DFT results

r²SCAN+rVV10 with HSE06 band edges predicts that a bilayer with MoTeS on top of Mo₀.₇₅W₀.₂₅Te₂ has a band offset CBM(MoTeS) − CBM(Mo₀.₇₅W₀.₂₅Te₂) of -0.921 eV.
r²SCAN+rVV10 with HSE06 band edges gives a bilayer with PtTe₂ on top of HfSSe (remark: unreliable, as it has next to no gap) a band offset CBM(PtTe₂) − CBM(HfSSe) of 0.631 eV.
r²SCAN+rVV10 with HSE06 band edges predicts that PtSSe on WSi2N4 has a band offset CBM(PtSSe) − CBM(WSi₂N₄) of -0.904 eV.
r²SCAN+rVV10 with HSE06 band edges predicts that GeH on HfS2 (remark: unreliable, as it has next to no gap) has a band offset CBM(GeH) − CBM(HfS₂) of 1.649 eV.
r²SCAN+rVV10 with HSE06 band edges gives a bilayer with PtTeS on top of HfSe₂ a band offset CBM(PtTeS) − CBM(HfSe₂) of -0.443 eV.
r²SCAN+rVV10 with HSE06 band edges predicts that a bilayer with SnS on top of In2Se3-oct (remark: unreliable, as it has next to no gap) has a band offset CBM(SnS) − CBM(In₂Se₃-oct) of 1.694 eV.
r²SCAN+rVV10 with HSE06 band edges predicts that a bilayer with Mo₀.₅W₀.₅Se₂ on top of PtS₂ has a band offset CBM(Mo₀.₅W₀.₅Se₂) − CBM(PtS₂) of 0.520 eV.
r²SCAN+rVV10 with HSE06 band edges gives a bilayer with PtTe₂ on top of MoTe₂ a band offset CBM(PtTe₂) − CBM(MoTe₂) of -0.110 eV.
r²SCAN+rVV10 with HSE06 band edges gives a bilayer with ZrSeS on top of antimonene (remark: unreliable, as it has next to no gap) a band offset CBM(ZrSeS) − CBM(antimonene) of -1.265 eV.
r²SCAN+rVV10 with HSE06 band edges gives a bilayer with SnSe on top of MoSeS a band offset CBM(SnSe) − CBM(MoSeS) of 0.969 eV.
r²SCAN+rVV10 with HSE06 band edges gives a bilayer with Mo₀.₂₅W₀.₇₅Te₂ on top of HfSSe (remark: unreliable, as it has next to no gap) a band offset CBM(Mo₀.₂₅W₀.₇₅Te₂) − CBM(HfSSe) of 1.083 eV.
r²SCAN+rVV10 with HSE06 band edges predicts that Mo0.75W0.25S2 on HfSSe has a band offset CBM(Mo₀.₇₅W₀.₂₅S₂) − CBM(HfSSe) of 0.689 eV.